[HSE06 with spin-orbit coupling] LuOI (P4/nmm): excess of the least direct gap over the band gap by HSE06 with spin-orbit coupling = 0.17 eV, narrowing of HSE06's band gap by spin-orbit coupling = 0.22 eV
[HSE06 with spin-orbit coupling] KI3Cl2 (P2_1/m): excess of the least direct gap over the band gap by HSE06 with spin-orbit coupling = 0.12 eV, narrowing of HSE06's band gap by spin-orbit coupling = 0.26 eV
[HSE06 with spin-orbit coupling] CsNaPdP2 (Cmcm): excess of the least direct gap over the band gap by HSE06 with spin-orbit coupling = 0.13 eV, narrowing of HSE06's band gap by spin-orbit coupling = 0.00 eV
[HSE06 with spin-orbit coupling] HgSb4Se7 (C2/m): excess of the least direct gap over the band gap by HSE06 with spin-orbit coupling = 0.00 eV, narrowing of HSE06's band gap by spin-orbit coupling = 0.13 eV
[HSE06 with spin-orbit coupling] Sn2SeS (P2_1/m): excess of the least direct gap over the band gap by HSE06 with spin-orbit coupling = 0.31 eV, narrowing of HSE06's band gap by spin-orbit coupling = 0.02 eV
[HSE06 with spin-orbit coupling] RbAuP (Cmce): excess of the least direct gap over the band gap by HSE06 with spin-orbit coupling = 0.59 eV, narrowing of HSE06's band gap by spin-orbit coupling = 0.04 eV
[HSE06 with spin-orbit coupling] BeCdSi2As4 (Pc): excess of the least direct gap over the band gap by HSE06 with spin-orbit coupling = 0.27 eV, narrowing of HSE06's band gap by spin-orbit coupling = 0.09 eV
[HSE06 with spin-orbit coupling] ThAg2As2 (P-3m1): excess of the least direct gap over the band gap by HSE06 with spin-orbit coupling = 0.48 eV, narrowing of HSE06's band gap by spin-orbit coupling = 0.12 eV